Within DFT (r2SCAN), La3Pt8In in R3m, #160 is found to have an In-site V_zz of -3.88 ×10²¹ V/m², an EFG asymmetry (In) of 0.00, an absolute value of the nuclear quadrupole coupling constant of indium of 72.5 MHz and an In NQR frequency ν_NQR (highest line) of 12.1 MHz.
CuTiTeO6 in C2/c, #15 was studied in r2SCAN+U, where its Cu-site V_zz equals -20.0 ×10²¹ V/m², its EFG asymmetry (Cu) equals 0.37, its absolute value of the nuclear quadrupole coupling constant of copper equals 106 MHz, its Cu NQR frequency ν_NQR (highest line) equals 54.4 MHz, its Ti-site V_zz equals -6.75 ×10²¹ V/m² and its EFG asymmetry (Ti) equals 0.68.
Within DFT (r2SCAN), K2AsHF6 in P1, #1 is found to have an As-site V_zz of -21.3 ×10²¹ V/m², an EFG asymmetry (As) of 0.21, an absolute value of the nuclear quadrupole coupling constant of arsenic of 160 MHz, an As NQR frequency ν_NQR (highest line) of 80.8 MHz, a H-site V_zz of 1.13 ×10²¹ V/m² and an EFG asymmetry (H) of 0.04.
Mg3NiRh2Sn3 in P-62m, #189 was studied in DFT (r2SCAN), where its Mg-site V_zz equals -1.05 ×10²¹ V/m², its EFG asymmetry (Mg) equals 0.60, its absolute value of the nuclear quadrupole coupling constant of magnesium equals 5.05 MHz, its Mg NQR frequency ν_NQR (highest line) equals 1.43 MHz, its Ni-site V_zz equals 4.74 ×10²¹ V/m² and its EFG asymmetry (Ni) equals 0.00.
NdNiGe3 in Cmmm was studied in DFT (r2SCAN), where its Ni-site V_zz equals -4.01 ×10²¹ V/m², its EFG asymmetry (Ni) equals 0.05, its absolute value of the nuclear quadrupole coupling constant of nickel equals 15.7 MHz and its Ni NQR frequency ν_NQR (highest line) equals 7.85 MHz.
Within r2SCAN+rVV10, CsSrCl3 in P4/mbm is found to have a Cs-site V_zz of 6.87 ×10²¹ V/m², an EFG asymmetry (Cs) of 0.60, an absolute value of the nuclear quadrupole coupling constant of cesium of 0.570 MHz, a Cs NQR frequency ν_NQR (highest line) of 0.118 MHz, a Sr-site V_zz of 1.02 ×10²¹ V/m² and an EFG asymmetry (Sr) of 0.00.
Rb2NiCrSe4 in Fddd, #70 was studied in r2SCAN+rVV10, where its Rb-site V_zz equals 1.32 ×10²¹ V/m², its EFG asymmetry (Rb) equals 0.13, its absolute value of the nuclear quadrupole coupling constant of rubidium equals 4.25 MHz, its Rb NQR frequency ν_NQR (highest line) equals 2.13 MHz, its Ni-site V_zz equals -9.84 ×10²¹ V/m² and its EFG asymmetry (Ni) equals 0.06.
Within r2SCAN+U, CsMgNpF6 in Imma, #74 is found to have a Cs-site V_zz of 6.05 ×10²¹ V/m², an EFG asymmetry (Cs) of 0.92, an absolute value of the nuclear quadrupole coupling constant of cesium of 0.502 MHz, a Cs NQR frequency ν_NQR (highest line) of 0.098 MHz, a Mg-site V_zz of 1.58 ×10²¹ V/m² and an EFG asymmetry (Mg) of 0.24.
Within DFT (r2SCAN), cubic perovskite PbGeO3 is found to have a Pb-site V_zz of 0.00 ×10²¹ V/m², a Ge-site V_zz of 0.00 ×10²¹ V/m², an O-site V_zz of 12.6 ×10²¹ V/m², an EFG asymmetry (O) of 0.00, an absolute value of the nuclear quadrupole coupling constant of oxygen of 7.83 MHz and an O NQR frequency ν_NQR (highest line) of 2.35 MHz.
ordered La4Sn0.5Ge2.5 in I-4, #82 was studied in DFT (r2SCAN), where its Sn-site V_zz equals 5.05 ×10²¹ V/m² and its EFG asymmetry (Sn) equals 0.00.
LaCoAsN in P4/nmm, #129 was studied in DFT (r2SCAN), where its La-site V_zz equals -7.10 ×10²¹ V/m², its EFG asymmetry (La) equals 0.00, its absolute value of the nuclear quadrupole coupling constant of lanthanum equals 35.4 MHz, its La NQR frequency ν_NQR (highest line) equals 7.58 MHz, its Co-site V_zz equals -2.55 ×10²¹ V/m² and its EFG asymmetry (Co) equals 0.00.
Cs3Tl2Br7 in I4/mmm, #139 was studied in r2SCAN+rVV10, where its Tl-site V_zz equals 0.60 ×10²¹ V/m² and its EFG asymmetry (Tl) equals 0.00.
Y3Mg3PdAu2 in P-62m, #189 was studied in DFT (r2SCAN), where its Y-site V_zz equals 2.62 ×10²¹ V/m², its EFG asymmetry (Y) equals 0.83, its Mg-site V_zz equals 0.44 ×10²¹ V/m², its EFG asymmetry (Mg) equals 0.79, its absolute value of the nuclear quadrupole coupling constant of magnesium equals 2.12 MHz and its Mg NQR frequency ν_NQR (highest line) equals 0.580 MHz.
Sr2Au5Ge in I4mm, #107 was studied in DFT (r2SCAN), where its Sr-site V_zz equals 6.45 ×10²¹ V/m², its EFG asymmetry (Sr) equals 0.36, its absolute value of the nuclear quadrupole coupling constant of strontium equals 47.6 MHz, its Sr NQR frequency ν_NQR (highest line) equals 7.85 MHz, its Ge-site V_zz equals 1.53 ×10²¹ V/m² and its EFG asymmetry (Ge) equals 0.00.
Within DFT (r2SCAN), YZnF6 in Fm-3m, #225 is found to have an Y-site V_zz of 0.00 ×10²¹ V/m², a Zn-site V_zz of 0.00 ×10²¹ V/m², a F-site V_zz of 14.4 ×10²¹ V/m² and an EFG asymmetry (F) of 0.00.
Y2NS in R-3m, #166 was studied in DFT (r2SCAN), where its S-site V_zz equals 1.93 ×10²¹ V/m², its EFG asymmetry (S) equals 0.00, its absolute value of the nuclear quadrupole coupling constant of sulfur equals 3.23 MHz and its S NQR frequency ν_NQR (highest line) equals 1.62 MHz.